ZrTaIr2 in P4/mmm, (110) surface, 4.2 Å film
functional: optB88-vdW
remark: doubtful: it includes the strain energy of another functional's geometry
surface formation energy: 2.46 J/m²

Ga₂SiS(110) slab in I4̄2d, #122, 9.8 Å thick film
functional: DFT-r2SCAN
surface formation energy: 0.77 J/m²

NiPtTa₄(101) slab in P4/mcc, #124, 7.8 Å thick film
functional: EAM (force field)
surface formation energy: 2.13 J/m²

CuScOS(101) slab in P4/nmm, #129, 6.6 Å thick film
functional: DFT-r2SCAN
surface formation energy: 0.41 J/m²

Zn₂AuTi(110) slab in F4̄3m, #216, 4.4 Å thick film
functional: DFT-HSE06
remark: doubtful: it includes the strain energy of another functional's geometry
surface formation energy: 1.22 J/m²

Nb₂Hf₂CN₂(010) slab in Imm2, #44, 4.5 Å thick film
functional: PET-OMAD-S (machine-learned potential)
surface formation energy: 1.74 J/m²

Ni₃Co₈Fe(101̄0) slab in P3̄1m, #162, 7.4 Å thick film
functional: DFT-HSE06
remark: doubtful: it includes the strain energy of another functional's geometry
surface formation energy: 1.86 J/m²

BiK₃O₄(010) slab in P1̄, #2, 12.3 Å thick film
functional: DFT-PBEsol
surface formation energy: 0.51 J/m²

hexagonal SnNi₃(101̄0) slab, 13.6 Å thick film
functional: PET-OMat-S (machine-learned potential)
surface formation energy: 1.32 J/m²

AgAuZr₂(100) slab in I4/mmm, #139, 4.2 Å thick film
functional: r2SCAN+SOC
remark: doubtful: it includes the strain energy of another functional's geometry
surface formation energy: 1.45 J/m²

AlIn₂As₃(101̄0) slab in P6₃mc, #186, 3.6 Å thick film
functional: DFT-PBEsol
surface formation energy: 0.47 J/m²

A15 Fe(001) slab, 5.0 Å thick film
functional: CHGNet 0.3.0 (machine-learned potential)
surface formation energy: 1.68 J/m²
expt.: Fe (δ, Im-3m): mean surface energy = 1.91 J/m² (at melting point, in argon, zero creep)

Cu₈Rh(110) slab in I4/mmm, #139, 21.5 Å thick film
functional: r2SCAN+D3(BJ)-ATM
surface formation energy: 2.04 J/m²

La3GeS2 in Immm, (001) surface, 12.5 Å film
functional: DFT-HSE06
remark: doubtful: it includes the strain energy of another functional's geometry
surface formation energy: 0.81 J/m²

Hf2TiC2 in C2/m, (001) surface, 17.6 Å film
functional: DFT-PBEsol
surface formation energy: 2.24 J/m²

Ga2SnBi2 in I4/mmm, (101) surface, 3.7 Å film
functional: DFT-HSE06
remark: doubtful: it includes the strain energy of another functional's geometry
surface formation energy: 0.44 J/m²